Simulation summary

Ba₄Ir₂O₉ (P-3m1) was studied in DFT (r2SCAN), where its 5p-projected electron count per Ba site in the occupied bands equals 5.9, its centroid of the occupied Ba 5p PDOS (EF = 0) equals -12.23 eV, its 5d-projected electron count per Ir site in the occupied bands equals 6.3, its centroid of the occupied Ir 5d PDOS (EF = 0) equals -4.68 eV, its 2p-projected electron count per O site in the occupied bands equals 5.0 and its centroid of the occupied O 2p PDOS (EF = 0) equals -3.55 eV. Rh₂AuIn (Fm-3m) was studied in DFT (r2SCAN), where its 5p-projected electron count per In site in the occupied bands equals 2.1 and its centroid of the occupied In 5p PDOS (EF = 0) equals -3.59 eV. Within DFT (r2SCAN), Ca₃MgCu (P2₁/m) is found to have a 3d-projected electron count per Cu site in the occupied bands of 9.9 and a centroid of the occupied Cu 3d PDOS (EF = 0) of -2.98 eV. Within DFT (r2SCAN), V2MoCr8 (C2/m) is found to have a 3d-projected electron count per V site in the occupied bands of 3.9, a centroid of the occupied V 3d PDOS (EF = 0) of -1.39 eV, a 4d-projected electron count per Mo site in the occupied bands of 5.3, a centroid of the occupied Mo 4d PDOS (EF = 0) of -2.57 eV, a 3d-projected electron count per Cr site in the occupied bands of 5.1 and a centroid of the occupied Cr 3d PDOS (EF = 0) of -1.98 eV. Within DFT (r2SCAN), LaEuRu₄Si₄ (P4/mmm) is found to have a 4f-projected electron count per Eu site in the occupied bands of 6.7, a centroid of the occupied Eu 4f PDOS (EF = 0) of -0.35 eV, a 4d-projected electron count per Ru site in the occupied bands of 7.5, a centroid of the occupied Ru 4d PDOS (EF = 0) of -2.43 eV, a 3p-projected electron count per Si site in the occupied bands of 2.7 and a centroid of the occupied Si 3p PDOS (EF = 0) of -3.34 eV. Within DFT (r2SCAN), Ca₂Pd₂Cu (Fdd2) is found to have a 4d-projected electron count per Pd site in the occupied bands of 9.6, a centroid of the occupied Pd 4d PDOS (EF = 0) of -3.02 eV, a 3d-projected electron count per Cu site in the occupied bands of 9.8 and a centroid of the occupied Cu 3d PDOS (EF = 0) of -2.63 eV. Ba₃Si₂₃ (Pm-3n) was studied in DFT (r2SCAN), where its 5p-projected electron count per Ba site in the occupied bands equals 6.0, its centroid of the occupied Ba 5p PDOS (EF = 0) equals -14.63 eV, its 3p-projected electron count per Si site in the occupied bands equals 2.9 and its centroid of the occupied Si 3p PDOS (EF = 0) equals -4.57 eV. Tl4InSbCl12 (P4/mmm) was studied in r²SCAN+rVV10, where its 5s-projected electron count per Sb site in the occupied bands equals 1.3, its band center ε_5s − E_VBM of occupied Sb states equals -10.61 eV, its 5p-projected electron count per Sb site in the occupied bands equals 2.2, its 3p-projected electron count per Cl site in the occupied bands equals 5.4 and its band center ε_3p − E_VBM of occupied Cl states equals -1.61 eV. Within DFT (r2SCAN), TiRhPdAu (Pmmm) is found to have a 5d-projected electron count per Au site in the occupied bands of 9.6 and a centroid of the occupied Au 5d PDOS (EF = 0) of -5.60 eV. Within DFT (r2SCAN), Sc₃AgAl (Cmcm) is found to have a 3d-projected electron count per Sc site in the occupied bands of 1.8, a centroid of the occupied Sc 3d PDOS (EF = 0) of -1.33 eV, a 4d-projected electron count per Ag site in the occupied bands of 9.7, a centroid of the occupied Ag 4d PDOS (EF = 0) of -5.20 eV, a 3p-projected electron count per Al site in the occupied bands of 2.9 and a centroid of the occupied Al 3p PDOS (EF = 0) of -1.98 eV. CaAtBr (C2/m) was studied in r²SCAN+rVV10, where its 6p-projected electron count per At site in the occupied bands equals 5.6, its band center ε_6p − E_VBM of occupied At states equals -0.96 eV, its 4p-projected electron count per Br site in the occupied bands equals 5.7 and its band center ε_4p − E_VBM of occupied Br states equals -2.32 eV. Ce3NiPt2InSn2 (Amm2) was studied in DFT (r2SCAN), where its 5d-projected electron count per Ce site in the occupied bands equals 2.2, its centroid of the occupied Ce 5d PDOS (EF = 0) equals -2.70 eV, its 4f-projected electron count per Ce site in the occupied bands equals 1.2, its centroid of the occupied Ce 4f PDOS (EF = 0) equals -0.29 eV, its 3d-projected electron count per Ni site in the occupied bands equals 8.9 and its centroid of the occupied Ni 3d PDOS (EF = 0) equals -1.87 eV. La₉AlSn₂ (P4/mmm) was studied in DFT (r2SCAN), where its 5s-projected electron count per Sn site in the occupied bands equals 1.3, its centroid of the occupied Sn 5s PDOS (EF = 0) equals -7.11 eV, its 5p-projected electron count per Sn site in the occupied bands equals 2.9 and its centroid of the occupied Sn 5p PDOS (EF = 0) equals -1.88 eV. PZT 75/25 (I4mm) was studied in DFT (r2SCAN), where its 3d-projected electron count per Ti site in the occupied bands equals 2.0, its band center ε_3d − E_VBM of occupied Ti states equals -3.17 eV, its 2p-projected electron count per O site in the occupied bands equals 4.9 and its band center ε_2p − E_VBM of occupied O states equals -2.33 eV. Within DFT (r2SCAN), CaY₂Cu₂Al₇ (R-3m) is found to have a 4d-projected electron count per Y site in the occupied bands of 2.2, a centroid of the occupied Y 4d PDOS (EF = 0) of -1.85 eV, a 3d-projected electron count per Cu site in the occupied bands of 9.7, a centroid of the occupied Cu 3d PDOS (EF = 0) of -3.64 eV, a 3p-projected electron count per Al site in the occupied bands of 2.4 and a centroid of the occupied Al 3p PDOS (EF = 0) of -3.15 eV. Within r²SCAN+U, SrFeF₄ (I4/mcm) is found to have a 3d-projected electron count per Fe site in the occupied bands of 6.1, a band center ε_3d − E_VBM of occupied Fe states of -3.49 eV, a 2p-projected electron count per F site in the occupied bands of 5.8 and a band center ε_2p − E_VBM of occupied F states of -4.54 eV.